DFT results

1. reaction SbHBr(g) + e⁻ → SbBr⁺(g) + H⁻(g) + e⁻: ωB97M-V//ωB97X-D3(BJ) (remark: not checked against measurements) thermochemical threshold Eth(0 K) 9.96 eV